formula  symmetry  theory  mean Bader basin volume V_Bader of Ti [Å^3]  mean Bader basin volume V_Bader of Te [Å^3]
Ti2Te3  R-3  r2SCAN+rVV10  11.5  34.2